First-principles data

amorphous In-Ga-Zn-O (In:Ga:Zn = 3:2:1), In atom (bonded to 6 O; to 5 O without the defect; 2.59 Å from the defect) at interstitial H (charge -1; as a hydroxyl; nearest metals In at 2.5 Å, In at 2.6 Å, Ga at 2.6 Å, In at 2.6 Å and In at 2.8 Å) by r2SCAN meta-GGA (remark: such values missed their lab check, which had only other elements; a learned potential made the glass; it may ionize in a larger cell; metals trap two of the electrons, and in HSE06 such forms are almost never as stable as charge +1) -> quadrupole coupling C_Q of ¹¹⁵In 216 MHz, field-gradient asymmetry η 0.68